With LDA, we obtain for Pd₄Ge (Cmmm, #65) an electronic density of states near the Fermi level (within about 0.2 eV) of 0.460 states/eV per atom.
Calculations on CaYRh2 (Fm-3m) with LDA yield an electronic density of states near the Fermi level (within about 0.2 eV) of 0.352 states/eV per atom and a Fermi velocity averaged over the Fermi surface of 7.842 10⁵ m/s.
Calculations on BaCu₂InS₄ (I-42m, #121) with TPSS yield an electronic density of states near the Fermi level (within about 0.2 eV) of 0.422 states/eV per atom.
Calculations on Zr₄P₂Se₃S (Pm, #6) (uniaxial strain ε = -2.25% along [100]) with MS-B86bl (remark: doubtful) yield an electronic density of states near the Fermi level (within about 0.2 eV) of 0.328 states/eV per atom.
Calculations on LaYBi₂ (R-3m, #166) ((10-10)-plane biaxial strain: +0.5%) with PBEsol yield an electronic density of states near the Fermi level (within about 0.2 eV) of 0.163 states/eV per atom, a Fermi velocity averaged over the Fermi surface of 6.000 10⁵ m/s, an energy relative to the unstrained structure of 0.421 meV atom⁻¹ and a mean biaxial stress (tension positive) of 0.417 GPa.
With OFR2, we obtain for LiNi₄Sb (F-43m, #216) an electronic density of states near the Fermi level (within about 0.2 eV) of 0.889 states/eV per atom.
With HSE12s+SOC, we obtain for La₆Cu₃Ni (Amm2, #38) (uniaxial strain ε = +0.5% along [010]) (remark: doubtful) an electronic density of states near the Fermi level (within about 0.2 eV) of 0.902 states/eV per atom.
With PBEsol, we obtain for PdZn₂ (Fm-3m, #225) an electronic density of states near the Fermi level (within about 0.2 eV) of 0.314 states/eV per atom and a Fermi velocity averaged over the Fermi surface of 10.80 10⁵ m/s.
Calculations on Zr₄SbC₂As (P-6m2, #187) with r2SCAN (remark: doubtful: the average over energy may be far from the value at the Fermi level itself, and can even change the other way) yield an electronic density of states near the Fermi level (within about 0.2 eV) of 0.515 states/eV per atom.
Calculations on HfZrNbN₂ (R3m, #160) with HSEsol yield an electronic density of states near the Fermi level (within about 0.2 eV) of 0.292 states/eV per atom.
Calculations on BaNiPF (P4/nmm, #129) (under biaxial strain of +1.6% in the (001) plane, other dimensions fixed) with LDA yield an electronic density of states near the Fermi level (within about 0.2 eV) of 0.415 states/eV per atom.
With PBEsol, we obtain for Hf₆NiGe₂ (P-62m, #189) (uniaxial strain ε = +0.5% along [0001]) an electronic density of states near the Fermi level (within about 0.2 eV) of 0.916 states/eV per atom, an energy relative to the unstrained structure of 0.194 meV atom⁻¹ and a uniaxial stress σ (positive in tension) of 0.512 GPa.
With HISS, we obtain for IrIn₆ (P4/mmm, #123) ((110)-plane biaxial strain: +1.5%) (remark: doubtful) an electronic density of states near the Fermi level (within about 0.2 eV) of 0.401 states/eV per atom.
Calculations on Ti4AuAg (P4/mmm) with r2SCAN yield an electronic density of states near the Fermi level (within about 0.2 eV) of 0.491 states/eV per atom.
With r2SCAN+rVV10, we obtain for ordered PtSe₁.₅Te₀.₅ (P3m1, #156) an electronic density of states near the Fermi level (within about 0.2 eV) of 0.260 states/eV per atom.
Calculations on Sr₂CdAu (Amm2, #38) (constrained to the Sr₂MgAu lattice) with WC yield an electronic density of states near the Fermi level (within about 0.2 eV) of 0.634 states/eV per atom and a Fermi velocity averaged over the Fermi surface of 4.512 10⁵ m/s.